Calculated properties

When 49.6HfO<sub>2</sub>·19.5La<sub>2</sub>O<sub>3</sub>·18Al<sub>2</sub>O<sub>3</sub>·12.8Y<sub>2</sub>O<sub>3</sub> glass is calculated with r2SCAN with HSE06's shift (remark: a learned potential made the glass), the computed Tauc-plot optical bandgap is 5.63 eV and the n(633 nm) is 1.978. We ran r2SCAN+rVV10 on amorphous Zn50Zr30Hf20 oxide (remark: a learned potential made the glass) and found that its density is 6.414 g cm⁻³, its Young's modulus (Y) is 113 GPa, its ⟨CN_cation⟩ is 5.28, its average distance between bonded atoms is 2.065 Å and its formation energy E<sub>f</sub> is -2.80 eV per atom. When amorphous C29H28Si27N16 at 2.484 g/cm³ is calculated with r2SCAN+rVV10 (remark: a learned potential made the glass), the Young's modulus (Y) is 189 GPa, the mean coordination number is 3.69, the average distance between bonded atoms is 1.792 Å, the formation energy E<sub>f</sub> is -0.217 eV per atom and the hydrostatic pressure is 1.6 GPa. We ran r2SCAN meta-GGA on 57.3HfO<sub>2</sub>·16.7La<sub>2</sub>O<sub>3</sub>·16.7Ta<sub>2</sub>O<sub>5</sub>·9.3SiO<sub>2</sub> glass (remark: a learned potential made the glass) and found that its low-frequency dielectric constant is 20.7. We ran r2SCAN meta-GGA on 25In<sub>2</sub>O<sub>3</sub>·50SnO<sub>2</sub>·25WO<sub>3</sub> glass (remark: a learned potential made the glass) and found that its low-frequency dielectric constant is 15.0. When Si<sub>38</sub>C<sub>35</sub>O<sub>6</sub>H<sub>21</sub> glass (density 2.064 g/cm³) is calculated with r2SCAN with HSE06's shift (remark: a learned potential made the glass; this method failed a lab check: refractive index), the n(633 nm) is 2.200. When amorphous Hf58Ti21Si11Y10 oxide is calculated with r2SCAN+rVV10 (remark: a learned potential made the glass), the density is 7.178 g cm⁻³, the Young's modulus (Y) is 126 GPa, the ⟨CN_cation⟩ is 6.01, the average distance between bonded atoms is 2.058 Å and the formation energy E<sub>f</sub> is -3.56 eV per atom. When In<sub>20</sub>Ge<sub>17</sub>Te<sub>6</sub>Se<sub>57</sub> glass is calculated with r2SCAN+rVV10 (remark: a learned potential made the glass), the density is 5.083 g cm⁻³, the Young's modulus (Y) is 28.2 GPa, the mean coordination number is 3.20, the average distance between bonded atoms is 2.592 Å and the formation energy E<sub>f</sub> is -0.361 eV per atom.